Simulation summary

Within HSE, La6Ge3I5 (space group P-1, triclinic) is found to have a density of states within about 0.4 eV of the Fermi level of 0.206 states/eV per atom.